DFT results

[Cu(C$_{2}$H$_{3}$N$_{3}$)(H$_{2}$O)$_{5}$]²⁺ in aqueous solution, octahedral, doublet, ligand bound by 1 ring N, protonated at ring N; ligand, in any protonation state: 1,2,4-triazole by ωB97M-V/SMD//B3LYP-D4 with no outer waters → Wiberg index of the bond between copper and the ligand's endocyclic nitrogen 0.27, smallest WBI between Cu and a coordinated water molecule 0.07, WBI_max(Cu–OH₂) 0.17
[Cu(C$_{2}$H$_{3}$N$_{3}$)(OH)](aq), linear, singlet, ligand bound by 1 ring N, protonated at ring N; ligand, in any protonation state: 1,2,4-triazole by ωB97M-V/SMD//B3LYP-D4 with no outer waters → Wiberg index of the bond between copper and the ligand's endocyclic nitrogen 0.27, copper–hydroxo Wiberg bond order (WBO) 0.30